Simulation summary

At the PBE level, the (100) surface of SnO2 (I4/m) (10.8 Å film) shows an E_surf of 0.76 J m-2.
According to rVV10, a sheet of PbSnSe2Te (R3m) (1 layer) has a DOS within ~0.2 eV of E_F of 0.482 states/eV per atom.
At the LDA level, TaNbN₂ (P6̄m2) shows a unit-cell parameter a of 2.917 Å and a cell parameter along the c axis of 5.702 Å.
At the PBE level, AgPTe₃ (C2/m) shows a mean atomic volume of 29.7 Å^3/atom.